Computed values

## KAgTeF₆ (#143)
r2SCAN results
field gradient Vzz (Te): -29.5 ×10²¹ V/m²
field gradient's asymmetry (Te): 0.00